Computed values

r²SCAN predicts that Ge$_{2}$HfZn(001) (P4/nmm, no. 129) has a surface energy of 1.2 J/m2.
r²SCAN gives Bi$_{3}$Pd$_{12}$Sn(112) (P4/mmm, no. 123) a surface energy of 1.1 J/m2.